Within r²SCAN, HfTiO in P2/m is found to have an a-axis lattice constant of 5.012 Å, a unit-cell parameter b of 3.093 Å, a c-axis lattice parameter of 5.315 Å, a density of 9.771 g/cc, an average nearest-neighbor distance ⟨d_NN⟩ of 2.212 Å and a mean separation ⟨d⟩ between titanium and its 3 closest neighbors of 2.216 Å.
Within HSE, a (110) slab of YB₆ in Pm3̄m (5.8 Å film) is found to have a WF of 5.20 eV. Experiment gives YB6 (Pm-3m) a work function of 2.22 eV (thermionic emission).
Within WC, germanium incorporated on the phosphorus sublattice (Ge(P)) in In₂GaPAs₂ in P1 (1 in 6) (remark: doubtful: it includes the strain energy of another functional's geometry) is found to have a substitution energy of 1.22 eV.
Sulfur incorporated on the phosphorus sublattice (S(P)) (site 5 of 5) in Al₆P₅Sb in P3m1 (1 in 15) was studied in rMS-RPBEl, where its substitution energy equals 0.74 eV.
Tungsten incorporated on the germanium sublattice (W(Ge)) in GeAs₂Te₄ in R3̄m (1 in 4) was studied in rVV10 (remark: doubtful: the moment doesn't fit the electron count, so bands are partly filled on this k-mesh), where its total spin moment m_s of the cell equals 2.521 μ_B and its largest single-site spin moment (m_max) equals 1.716 μ_B.
A (112̄0) slab of CoCu₃In₆ in P3m1 (4.5 Å film) was studied in HSE (remark: doubtful: it includes the strain energy of another functional's geometry), where its surface energy per unit area equals 0.78 J m⁻².
A neutral Al-on-In antisite (site 7 of 7) in In7AlP6As2 in R3m (48-atom cell) was studied in HSE, where its calculated widest gap in the density of states around E_F equals 1.124 eV and its calculated gap between the highest occupied and lowest unoccupied levels equals 1.124 eV.
The neutral oxygen interstitial (Oᵢ) in BaPtSnGe₂ in I4mm (25-atom cell, from the pure elements) was studied in GGA-PBEsol, where its formation enthalpy equals -2.24 eV.
A (112̄0) slab of ordered InP₀.₇₅As₀.₂₅ in R3m (6.3 Å film) was studied in HSE, where its surface energy per unit area equals 0.68 J m⁻².
A thin (100)-oriented layer of Ba₃AuAg₃ (about 11 Å thick (on the ordered crystal's own axes)) was studied in GGA-PBEsol, where its density of states within about 0.2 eV of the Fermi energy equals 0.619 states/eV per atom.
RbScPo₂ in R3̄m was studied in r²SCAN, where its cell volume per atom equals 37.0 Å^3/atom.
A neutral Ge vacancy in SnGeSTe in Pm (32-atom cell, from the pure elements) was studied in r²SCAN (remark: doubtful: it includes the strain energy of another functional's geometry), where its formation enthalpy equals -1.00 eV.
Hf₂Ta₃Nb₂C₇ in I4mm was studied in GGA-PBEsol, where its density of states within about 0.4 eV of the Fermi energy equals 0.301 states/eV per atom.
Within HSE, the (010) surface of Cd3Hg2STe4 in P1 (4.5 Å film) is found to have an average nearest-neighbor distance ⟨d_NN⟩ of 2.649 Å, a distance between the top and bottom atomic planes of the slab of 3.245 Å and a shortest nearest-neighbor distance of 2.459 Å.
Within r²SCAN+SOC, neutral antisite hafnium on the iridium sublattice (Hf(Ir)) in HfZrMoIr in F4̄3m (32-atom cell) is found to have a density of states within about 0.4 eV of the Fermi energy of 0.621 states/eV per atom.
Within HSE, the (100) surface of BaAu3Si in I4mm (9.3 Å film) is found to have a density of states within about 0.2 eV of the Fermi energy of 0.410 states/eV per atom.